{"compound": "amorphous Al2O3 on an amorphous SiO2 substrate", "system": "Al atom (bonded to 4 O at 1.76 to 1.81 Å; 2.6 Å from the defect's centre; 3.3 Å into the amorphous Al2O3 from the interface) at an O vacancy (charge +2; 5.2 Å into the amorphous Al2O3 from the interface) in a stack", "method": "HSE06 ΔSCF", "remark": "atoms' shifts narrowly missed their lab check; one small model of the interface; includes a wider rearrangement of the stack; the frozen core made Al's shifts 12% off in test molecules", "ΔBE(Al 2p) vs. the interior mean of defect-free amorphous Al2O3 [eV]": 0.88}
{"compound": "a-Al2O3 between two Mo(110) contacts (6.2 extra O/nm²)", "system": "Al atom (bonded to 5 O at 1.79 to 2.01 Å and 1 Cl at 2.49 Å; bonded to the added Cl; 3.5 Å into the amorphous Al2O3 from the electrode's outer plane) at interstitial Cl (2.2 Å into the amorphous Al2O3 from the electrode's outer plane) in a stack", "method": "LAK ΔSCF on r²SCAN geometries", "remark": "atoms' shifts narrowly missed their lab check; one small model of the interface; the stack has a lower, rebuilt form; includes a wider rearrangement of the stack; the shift's zero is unsure by a few tenths of an eV; the frozen core made Al's shifts 12% off in test molecules", "Al 2p binding energy shift with respect to the average in defect-free amorphous Al2O3 at 3–5.5 Å from the metal [eV]": 0.01}